ClF3 (Pnma): calculated and measured properties

Density. Measurements give 2.53 g/cm³ (solid, 153 K). Calculations give 2.58 g/cm³ with r2SCAN meta-GGA and 2.78 g/cm³ with r²SCAN+rVV10.